{"compound": "isolated neutral Ne–Tc atom pair", "system": "lowest-energy electronic solution found, vs. two non-interacting atoms", "method": "scalar-relativistic Hartree-Fock", "remark": "not checked against measurements", "pair interaction energy at an interatomic distance of 0.2 Å [eV]": 8136.5, "pair interaction energy at an interatomic distance of 0.25 Å [eV]": 5049.4, "pair interaction energy at an interatomic distance of 0.3 Å [eV]": 3287.6, "pair interaction energy at an interatomic distance of 0.35 Å [eV]": 2246.0, "pair interaction energy at an interatomic distance of 0.4 Å [eV]": 1601.1, "pair interaction energy at an interatomic distance of 0.45 Å [eV]": 1175.8}
{"compound": "isolated neutral Cs–Hg atom pair", "system": "lowest-energy electronic solution found, vs. two non-interacting atoms", "method": "scalar-relativistic ωB97M-V", "remark": "not checked against measurements", "pair interaction energy at an interatomic distance of 1.5 Å [eV]": 48.88, "pair interaction energy at an interatomic distance of 1.6 Å [eV]": 34.10, "pair interaction energy at an interatomic distance of 1.8 Å [eV]": 17.24, "pair interaction energy at an interatomic distance of 2 Å [eV]": 9.162, "pair interaction energy at an interatomic distance of 2.2 Å [eV]": 5.072, "pair interaction energy at an interatomic distance of 2.4 Å [eV]": 2.887}
{"compound": "an isolated pair of neutral Cl and Y atoms", "system": "lowest electronic state found, relative to the separate atoms", "method": "scalar-relativistic CCSD(T)", "remark": "not checked against measurements", "pair interaction energy at an interatomic distance of 1.4 Å [eV]": 24.20, "pair interaction energy at an interatomic distance of 1.5 Å [eV]": 14.76, "pair interaction energy at an interatomic distance of 1.6 Å [eV]": 8.139, "pair interaction energy at an interatomic distance of 1.8 Å [eV]": 0.223, "pair interaction energy at an interatomic distance of 2 Å [eV]": -3.491, "pair interaction energy at an interatomic distance of 2.2 Å [eV]": -4.975}
{"compound": "an isolated pair of neutral H and Mg atoms", "system": "lowest electronic state found, relative to the separate atoms", "method": "scalar-relativistic PBE0", "remark": "not checked against measurements", "pair interaction energy at an interatomic distance of 1.2 Å [eV]": 1.003, "pair interaction energy at an interatomic distance of 1.3 Å [eV]": -0.044, "pair interaction energy at an interatomic distance of 1.4 Å [eV]": -0.713}
{"compound": "isolated neutral H–Si atom pair", "system": "lowest-energy electronic solution found, vs. two non-interacting atoms", "method": "scalar-relativistic LDA", "remark": "not checked against measurements", "pair interaction energy at an interatomic distance of 0.6 Å [eV]": 34.28, "pair interaction energy at an interatomic distance of 0.7 Å [eV]": 20.24, "pair interaction energy at an interatomic distance of 0.8 Å [eV]": 11.16, "pair interaction energy at an interatomic distance of 0.9 Å [eV]": 5.331, "pair interaction energy at an interatomic distance of 1 Å [eV]": 1.633, "pair interaction energy at an interatomic distance of 1.1 Å [eV]": -0.679}
{"compound": "isolated neutral Cr–Zn atom pair", "system": "lowest-energy electronic solution found, vs. two non-interacting atoms", "method": "scalar-relativistic Hartree-Fock", "remark": "not checked against measurements", "pair interaction energy at an interatomic distance of 1.2 Å [eV]": 41.54, "pair interaction energy at an interatomic distance of 1.3 Å [eV]": 28.04, "pair interaction energy at an interatomic distance of 1.4 Å [eV]": 19.07, "pair interaction energy at an interatomic distance of 1.5 Å [eV]": 13.21, "pair interaction energy at an interatomic distance of 1.6 Å [eV]": 9.289, "pair interaction energy at an interatomic distance of 1.8 Å [eV]": 4.711}
{"compound": "isolated neutral Fe–Tl atom pair", "system": "lowest-energy electronic solution found, vs. two non-interacting atoms", "method": "scalar-relativistic r²SCAN", "remark": "not checked against measurements", "pair interaction energy at an interatomic distance of 0.8 Å [eV]": 460.6, "pair interaction energy at an interatomic distance of 0.9 Å [eV]": 284.3}
{"compound": "isolated neutral Cr–Xe atom pair", "system": "lowest-energy electronic solution found, vs. two non-interacting atoms", "method": "scalar-relativistic ωB97M-V", "remark": "not checked against measurements", "pair interaction energy at an interatomic distance of 1.3 Å [eV]": 54.73, "pair interaction energy at an interatomic distance of 1.4 Å [eV]": 37.28, "pair interaction energy at an interatomic distance of 1.5 Å [eV]": 25.64, "pair interaction energy at an interatomic distance of 1.6 Å [eV]": 17.73, "pair interaction energy at an interatomic distance of 1.8 Å [eV]": 8.538, "pair interaction energy at an interatomic distance of 2 Å [eV]": 4.103}
{"compound": "isolated neutral S–Lu atom pair", "system": "lowest-energy electronic solution found, vs. two non-interacting atoms", "method": "scalar-relativistic r²SCAN", "remark": "not checked against measurements", "pair interaction energy at an interatomic distance of 2 Å [eV]": -4.675}
{"compound": "an isolated pair of neutral Mg and Te atoms", "system": "lowest electronic state found, relative to the separate atoms", "method": "scalar-relativistic LDA", "remark": "not checked against measurements", "pair interaction energy at an interatomic distance of 2 Å [eV]": -0.545, "pair interaction energy at an interatomic distance of 2.2 Å [eV]": -1.868, "pair interaction energy at an interatomic distance of 2.4 Å [eV]": -2.238}
{"compound": "isolated neutral Ca–Nb atom pair", "system": "lowest-energy electronic solution found, vs. two non-interacting atoms", "method": "scalar-relativistic PBE0", "remark": "not checked against measurements", "pair interaction energy at an interatomic distance of 1.2 Å [eV]": 53.38, "pair interaction energy at an interatomic distance of 1.3 Å [eV]": 35.14, "pair interaction energy at an interatomic distance of 1.4 Å [eV]": 22.91, "pair interaction energy at an interatomic distance of 1.5 Å [eV]": 14.76, "pair interaction energy at an interatomic distance of 1.6 Å [eV]": 9.407, "pair interaction energy at an interatomic distance of 1.8 Å [eV]": 3.732}
{"compound": "isolated neutral Ne–Te atom pair", "system": "lowest-energy electronic solution found, vs. two non-interacting atoms", "method": "scalar-relativistic Hartree-Fock", "remark": "not checked against measurements", "pair interaction energy at an interatomic distance of 1.8 Å [eV]": 4.363, "pair interaction energy at an interatomic distance of 2 Å [eV]": 2.790, "pair interaction energy at an interatomic distance of 2.2 Å [eV]": 1.557, "pair interaction energy at an interatomic distance of 2.4 Å [eV]": 0.861, "pair interaction energy at an interatomic distance of 2.6 Å [eV]": 0.471, "pair interaction energy at an interatomic distance of 2.8 Å [eV]": 0.255}
{"compound": "isolated neutral Ar–Y atom pair", "system": "lowest-energy electronic solution found, vs. two non-interacting atoms", "method": "scalar-relativistic LDA", "remark": "not checked against measurements", "pair interaction energy at an interatomic distance of 0.6 Å [eV]": 749.0, "pair interaction energy at an interatomic distance of 0.7 Å [eV]": 470.7, "pair interaction energy at an interatomic distance of 0.8 Å [eV]": 306.9, "pair interaction energy at an interatomic distance of 0.9 Å [eV]": 201.6, "pair interaction energy at an interatomic distance of 1 Å [eV]": 133.4, "pair interaction energy at an interatomic distance of 1.1 Å [eV]": 90.32}
{"compound": "isolated neutral Hf–Os atom pair", "system": "lowest-energy electronic solution found, vs. two non-interacting atoms", "method": "scalar-relativistic LDA", "remark": "not checked against measurements", "pair interaction energy at an interatomic distance of 1 Å [eV]": 259.1}
{"compound": "isolated neutral Al–Rh atom pair", "system": "lowest-energy electronic solution found, vs. two non-interacting atoms", "method": "scalar-relativistic PBE0", "remark": "not checked against measurements", "pair interaction energy at an interatomic distance of 0.5 Å [eV]": 1109.9, "pair interaction energy at an interatomic distance of 0.6 Å [eV]": 630.4, "pair interaction energy at an interatomic distance of 0.7 Å [eV]": 380.9, "pair interaction energy at an interatomic distance of 0.8 Å [eV]": 238.5, "pair interaction energy at an interatomic distance of 0.9 Å [eV]": 150.8, "pair interaction energy at an interatomic distance of 1 Å [eV]": 94.44}
{"compound": "an isolated pair of neutral Ca and Ag atoms", "system": "lowest electronic state found, relative to the separate atoms", "method": "scalar-relativistic Hartree-Fock", "remark": "not checked against measurements", "pair interaction energy at an interatomic distance of 0.6 Å [eV]": 962.6, "pair interaction energy at an interatomic distance of 0.7 Å [eV]": 556.0, "pair interaction energy at an interatomic distance of 0.8 Å [eV]": 327.9, "pair interaction energy at an interatomic distance of 0.9 Å [eV]": 202.3, "pair interaction energy at an interatomic distance of 1 Å [eV]": 130.1, "pair interaction energy at an interatomic distance of 1.1 Å [eV]": 86.10}
{"compound": "isolated neutral Al–Ta atom pair", "system": "lowest-energy electronic solution found, vs. two non-interacting atoms", "method": "scalar-relativistic MP2", "remark": "not checked against measurements", "pair interaction energy at an interatomic distance of 0.25 Å [eV]": 8968.2, "pair interaction energy at an interatomic distance of 0.3 Å [eV]": 5681.4, "pair interaction energy at an interatomic distance of 0.35 Å [eV]": 3784.9, "pair interaction energy at an interatomic distance of 0.4 Å [eV]": 2629.1, "pair interaction energy at an interatomic distance of 0.6 Å [eV]": 739.7, "pair interaction energy at an interatomic distance of 0.7 Å [eV]": 432.3}
{"compound": "Co + Co system (two neutral atoms in free space)", "system": "lowest-energy electronic solution found, vs. two non-interacting atoms", "method": "scalar-relativistic PBE0", "remark": "not checked against measurements", "pair interaction energy at an interatomic distance of 2 Å [eV]": -0.746}
{"compound": "isolated neutral N–Au atom pair", "system": "lowest-energy electronic solution found, vs. two non-interacting atoms", "method": "scalar-relativistic PBE0", "remark": "not checked against measurements", "pair interaction energy at an interatomic distance of 0.2 Å [eV]": 8666.8, "pair interaction energy at an interatomic distance of 0.25 Å [eV]": 5356.0, "pair interaction energy at an interatomic distance of 0.3 Å [eV]": 3490.8, "pair interaction energy at an interatomic distance of 0.35 Å [eV]": 2344.1, "pair interaction energy at an interatomic distance of 0.4 Å [eV]": 1629.5, "pair interaction energy at an interatomic distance of 0.45 Å [eV]": 1168.8}
{"compound": "isolated neutral Co–Kr atom pair", "system": "lowest-energy electronic solution found, vs. two non-interacting atoms", "method": "scalar-relativistic r²SCAN", "remark": "not checked against measurements", "pair interaction energy at an interatomic distance of 0.25 Å [eV]": 9968.0, "pair interaction energy at an interatomic distance of 0.3 Å [eV]": 6596.2, "pair interaction energy at an interatomic distance of 0.35 Å [eV]": 4380.8, "pair interaction energy at an interatomic distance of 0.4 Å [eV]": 3000.5, "pair interaction energy at an interatomic distance of 0.45 Å [eV]": 2139.6, "pair interaction energy at an interatomic distance of 0.5 Å [eV]": 1570.6}
{"compound": "isolated neutral Cl–Br atom pair", "system": "lowest-energy electronic solution found, vs. two non-interacting atoms", "method": "scalar-relativistic CCSD(T)", "remark": "not checked against measurements", "pair interaction energy at an interatomic distance of 1.5 Å [eV]": 9.271, "pair interaction energy at an interatomic distance of 1.6 Å [eV]": 4.468, "pair interaction energy at an interatomic distance of 1.8 Å [eV]": -0.394, "pair interaction energy at an interatomic distance of 2 Å [eV]": -2.011}
{"compound": "isolated neutral Be–Mo atom pair", "system": "lowest-energy electronic solution found, vs. two non-interacting atoms", "method": "scalar-relativistic CCSD(T)", "remark": "not checked against measurements", "pair interaction energy at an interatomic distance of 0.8 Å [eV]": 84.16, "pair interaction energy at an interatomic distance of 0.9 Å [eV]": 51.95, "pair interaction energy at an interatomic distance of 1 Å [eV]": 32.29, "pair interaction energy at an interatomic distance of 1.1 Å [eV]": 20.55, "pair interaction energy at an interatomic distance of 1.2 Å [eV]": 13.65, "pair interaction energy at an interatomic distance of 1.3 Å [eV]": 9.356}
{"compound": "isolated neutral B–Tc atom pair", "system": "lowest-energy electronic solution found, vs. two non-interacting atoms", "method": "scalar-relativistic r²SCAN", "remark": "not checked against measurements", "pair interaction energy at an interatomic distance of 0.125 Å [eV]": 9915.9, "pair interaction energy at an interatomic distance of 0.15 Å [eV]": 7166.5, "pair interaction energy at an interatomic distance of 0.2 Å [eV]": 4204.4, "pair interaction energy at an interatomic distance of 0.25 Å [eV]": 2720.4, "pair interaction energy at an interatomic distance of 0.3 Å [eV]": 1815.6, "pair interaction energy at an interatomic distance of 0.35 Å [eV]": 1239.3}
{"compound": "isolated neutral Mg–Ba atom pair", "system": "lowest-energy electronic solution found, vs. two non-interacting atoms", "method": "scalar-relativistic ωB97M-V", "remark": "not checked against measurements", "pair interaction energy at an interatomic distance of 1.8 Å [eV]": 10.67, "pair interaction energy at an interatomic distance of 2 Å [eV]": 6.365, "pair interaction energy at an interatomic distance of 2.2 Å [eV]": 4.065, "pair interaction energy at an interatomic distance of 2.4 Å [eV]": 2.771, "pair interaction energy at an interatomic distance of 2.6 Å [eV]": 2.039, "pair interaction energy at an interatomic distance of 2.8 Å [eV]": 1.424}
{"compound": "isolated neutral O–Xe atom pair", "system": "lowest-energy electronic solution found, vs. two non-interacting atoms", "method": "scalar-relativistic CCSD(T)", "remark": "not checked against measurements", "pair interaction energy at an interatomic distance of 1.8 Å [eV]": 0.629, "pair interaction energy at an interatomic distance of 2 Å [eV]": 0.537, "pair interaction energy at an interatomic distance of 2.2 Å [eV]": 0.811, "pair interaction energy at an interatomic distance of 2.4 Å [eV]": 0.413, "pair interaction energy at an interatomic distance of 2.6 Å [eV]": 0.195, "pair interaction energy at an interatomic distance of 2.8 Å [eV]": 0.079}
{"compound": "isolated neutral Na–Sn atom pair", "system": "lowest-energy electronic solution found, vs. two non-interacting atoms", "method": "scalar-relativistic r²SCAN", "remark": "not checked against measurements", "pair interaction energy at an interatomic distance of 2 Å [eV]": 1.398, "pair interaction energy at an interatomic distance of 2.2 Å [eV]": -0.038, "pair interaction energy at an interatomic distance of 2.4 Å [eV]": -0.820}
{"compound": "isolated neutral He–Ti atom pair", "system": "lowest-energy electronic solution found, vs. two non-interacting atoms", "method": "scalar-relativistic ωB97M-V", "remark": "not checked against measurements", "pair interaction energy at an interatomic distance of 0.05 Å [eV]": 8933.7, "pair interaction energy at an interatomic distance of 0.07 Å [eV]": 5684.9, "pair interaction energy at an interatomic distance of 0.1 Å [eV]": 3382.0, "pair interaction energy at an interatomic distance of 0.125 Å [eV]": 2393.1, "pair interaction energy at an interatomic distance of 0.15 Å [eV]": 1784.1, "pair interaction energy at an interatomic distance of 0.2 Å [eV]": 1093.5}
{"compound": "an isolated pair of neutral V atoms", "system": "lowest electronic state found, relative to the separate atoms", "method": "scalar-relativistic PBE0", "remark": "not checked against measurements", "pair interaction energy at an interatomic distance of 0.2 Å [eV]": 9951.0, "pair interaction energy at an interatomic distance of 0.25 Å [eV]": 6178.4, "pair interaction energy at an interatomic distance of 0.3 Å [eV]": 3975.6, "pair interaction energy at an interatomic distance of 0.35 Å [eV]": 2656.3, "pair interaction energy at an interatomic distance of 0.4 Å [eV]": 1849.7, "pair interaction energy at an interatomic distance of 0.45 Å [eV]": 1339.8}
{"compound": "isolated neutral Nb–Au atom pair", "system": "lowest-energy electronic solution found, vs. two non-interacting atoms", "method": "scalar-relativistic CCSD(T)", "remark": "not checked against measurements", "pair interaction energy at an interatomic distance of 2.2 Å [eV]": -1.831}
{"compound": "isolated neutral Mg–Sr atom pair", "system": "lowest-energy electronic solution found, vs. two non-interacting atoms", "method": "scalar-relativistic LDA", "remark": "not checked against measurements", "pair interaction energy at an interatomic distance of 1.8 Å [eV]": 7.679, "pair interaction energy at an interatomic distance of 2 Å [eV]": 4.928, "pair interaction energy at an interatomic distance of 2.2 Å [eV]": 3.328, "pair interaction energy at an interatomic distance of 2.4 Å [eV]": 2.150, "pair interaction energy at an interatomic distance of 2.6 Å [eV]": 1.378, "pair interaction energy at an interatomic distance of 2.8 Å [eV]": 0.698}
{"compound": "isolated neutral Be–Cl atom pair", "system": "lowest-energy electronic solution found, vs. two non-interacting atoms", "method": "scalar-relativistic Hartree-Fock", "remark": "not checked against measurements", "pair interaction energy at an interatomic distance of 0.07 Å [eV]": 8847.1, "pair interaction energy at an interatomic distance of 0.1 Å [eV]": 5264.1, "pair interaction energy at an interatomic distance of 0.125 Å [eV]": 3711.6, "pair interaction energy at an interatomic distance of 0.15 Å [eV]": 2755.5, "pair interaction energy at an interatomic distance of 0.2 Å [eV]": 1689.2, "pair interaction energy at an interatomic distance of 0.25 Å [eV]": 1122.9}
{"compound": "isolated neutral Zn–Y atom pair", "system": "lowest-energy electronic solution found, vs. two non-interacting atoms", "method": "scalar-relativistic CCSD(T)", "remark": "not checked against measurements", "pair interaction energy at an interatomic distance of 0.4 Å [eV]": 3558.4, "pair interaction energy at an interatomic distance of 0.45 Å [eV]": 2535.0, "pair interaction energy at an interatomic distance of 0.5 Å [eV]": 1854.5, "pair interaction energy at an interatomic distance of 0.6 Å [eV]": 1043.7, "pair interaction energy at an interatomic distance of 0.7 Å [eV]": 570.0, "pair interaction energy at an interatomic distance of 0.8 Å [eV]": 329.4}